Computed values

- monoclinic zirconium(IV) oxide, substitutional Nb on the Zr site adjacent to substitutional Sc on the Zr site, charge +1, spin 1/2, about C1 symmetry, nucleus: Zr with 7 O at 2.04 to 2.27 Å, 2.18 Å from the atom with the most spin: r²SCAN on HSE06 geometries (remark: a lower, rearranged state exists; the sign means little, as η is near 1) CQ(⁹¹Zr) 10.2 MHz
- hafnium zirconate (No. 7), substitutional La on the Hf site adjacent to substitutional Mg on the Hf site, polar orthorhombic phase, Hf and Zr in alternate (001) planes, charge 0, spin 1/2, about C1 symmetry, nucleus: Zr with 7 O at 2.05 to 2.27 Å, 2.09 Å from the atom with the most spin: HSE06 (remark: a lower, rearranged state exists) CQ(⁹¹Zr) 24.7 MHz, EFG asymmetry parameter η 0.89, N↑ − N↓ in the atom's Voronoi cell -0.015 electrons, integrated s spin density inside the atomic PAW sphere -0.003 electrons, atomic p spin population ρp (PAW sphere) -0.001 electrons, atomic d spin population ρd (PAW sphere) -0.011 electrons